Computed values

When an In atom (bonded to 5 O and 1 H; to 6 O without the defect; 2.11 Å from the defect) at an O vacancy holding one H (charge +1; as H on metal; the missing O was bonded to 2 In and 1 Zn; nearest metals In at 1.7 Å, In at 2.4 Å, Ga at 3.1 Å, Zn at 3.3 Å and In at 3.6 Å) in underdense amorphous InGaZnO4 of density 4.75 g/cm³ is calculated with r²SCAN (remark: such values missed their lab check, which had only other elements; a learned potential made the glass), the quadrupole coupling C_Q of ¹¹⁵In is 200 MHz and the field-gradient asymmetry η is 0.68.
When the reaction Si-O + H2O → Si-OH + H-O of one molecule with one Si-O bond in amorphous La2Si2O7 (at one 1.6 Å bond picked as typical, with the attacked Si bonded to 4 O, and the leaving O to 1 Si and 2 La at angles of 124° and 134° to the bond) is calculated with r2SCAN on r2SCAN+rVV10 geometries (remark: not checked against measurements; a learned potential made the glass; other bonds change too; the search is unsure in glasses with a metal), the energy of the molecule beside the bond before it reacts (relative to the free gas and the empty glass) is -0.42 eV.
When the electron-impact fragmentation of OsOCl2 gas into the cation OsOCl⁺ and the atomic anion Cl⁻ is calculated with PBE0-D3(BJ)//ωB97X-D3(BJ) (remark: not checked against measurements; a ground state's spin is unsure), the thermochemical threshold energy at 0 K is 9.55 eV.
We ran PBEsol at r2SCAN's lattice on a Zr–O defect pair (Zr_La–O_i) in hexagonal La2O3 in P-3m1, No. 164 (charge -1, C3 but nearly C3v symmetry, local vibrational mode: the 2nd highest of 2, mostly of atoms other than the defect's O) (remark: its lab check passed, but had no case like this) and found that its harmonic wavenumber is 593 cm-1.
When the etch step (*N)2(*NH)Si(SH) + HF(g) → (*N)2(*NH)SiF + H2S(g) (HF replacing SH) on β-Si3N4(0001) with a mixed termination of 6.0 NH2 nm⁻² and 6.0 NH nm⁻² (A_cell = 1.50 nm²) is calculated with RPBE//r2SCAN+rVV10 (remark: r2SCAN+rVV10 missed its lab check on barriers), the activation barrier (from the adsorbed state) is 1.96 eV, the transition-state energy (relative to the separated reactants) is 1.73 eV and the reverse barrier (from the adsorbed products) is 2.83 eV.
When wz-AlN:Ca,Ta with 25% Ca and 12.5% Ta as percentages of all cation sites (stress-free, single Al30Ca12Ta6N48 special quasirandom structure, lowest-barrier path found without constraints for polarization reversal in 48 formula units) is calculated with LDA (remark: not checked against measurements), the switching barrier is 53.7 meV per formula unit.
When wurtzite AlN alloyed with Lu at 50% of the cation sites (stress-free, Al24Lu24N48 SQS supercell, one configuration) is calculated with PBEsol (remark: the same calculation in r2SCAN+rVV10 missed its lab check), the electromechanical coupling kt² is 28.5 %.
We ran RPBE//r2SCAN+rVV10 on the etch step (*O)2SiF(OH) + HF(g) → (*O)SiF2(OH) + *OH (HF breaking the Si-O back bond) on a-SiO2 with 4.1 OH/nm² (Si site with initial d(Si–F) = 1.59 Å and d(Si–O) = 1.59, 1.61, 1.63 Å, 1.45 nm² supercell) (remark: not checked against measurements; one patch of a glass that a learned potential made; one site of one small amorphous model; the reference surface relaxed to a lower form; the surface is metastable, as it has a lower form) and found that its adsorption energy before reaction (negative if bound) is -0.29 eV, its reaction energy (from the separated reactants to the product) is 0.02 eV and its reaction energy (from the separated reactants to the product, at the best site found) is -0.55 eV.